First-principles data

When YAlO3 (perovskite, Pnma) is measured, the formation enthalpy is -1813.4 kJ/mol, or -3.7589 eV/atom (298 K).
Q: What does PBEsol give for YAlO3 (yttrium aluminum oxide) [R3m, no. 160]?
A: The formation enthalpy is -3.32 eV per atom.

Q: What does LDA give for VSnSSe3 [P3m1, no. 156] (remark: doubtful: it includes the strain energy of another functional's geometry)?
A: The formation enthalpy is -0.48 eV per atom.

Task: estimate the PET-MAD-S 1.6 (machine-learned potential) result for SnGe2N4 [Imma, no. 74].
Answer: formation enthalpy 0.05 eV per atom

Q: What does PET-OMat-S (machine-learned potential) give for ordered W0.375Mo0.625N [P-3m1, no. 164]?
A: The formation enthalpy is -0.42 eV per atom.

Q: What does PBE give for ordered Ge0.75Sn0.25O2 [C2/m, no. 12]?
A: The formation enthalpy is -1.59 eV per atom.

Task: estimate the SevenNet-0 (machine-learned potential) result for TaMoCN [Pmm2].
Answer: formation enthalpy -0.38 eV per atom

When SiC (F-43m) is measured, the formation enthalpy is -65.3 kJ/mol (β, cubic, 298 K).
Q: What does PET-OMat-S+D3(BJ) (machine-learned potential) give for β-SiC?
A: The formation enthalpy is -0.32 eV per atom.

Task: estimate the MACE-MPA-0 (machine-learned potential) result for Nb6CN2 [P-3m1, no. 164].
Answer: formation enthalpy -0.70 eV per atom